## Pt3RhNi2Al6 in I4mm
r²SCAN results
remark: doubtful: the cell and its end members may not have kept one structure
energy of mixing from Rh2NiAl3 and Pt2NiAl3 in the P4/mmm structure: -4.224 meV/atom